{"formula": "MnAgS₂(112) slab", "sg": "I-42d", "xc": "r2SCAN", "surface energy [J/m2]": 0.48}
{"formula": "Ga₃CoNb₆(120) slab", "sg": "Amm2", "xc": "r2SCAN", "surface energy [J/m2]": 2.25}